Computed values

crystal & space group & method & cell volume per atom [Å³/atom] \\
\hline
Rb$_4$TlI$_5$ & Immm & r2SCAN+rVV10 & 47.3 \\
Ta$_4$V$_3$ & P6/mmm & r2SCAN & 16.2 \\
SrIrGaAl$_3$ & Pmma & r2SCAN & 19.7 \\
MgCrV(PO$_4$)$_2$F$_2$ & P1 & r2SCAN+U & 11.6 \\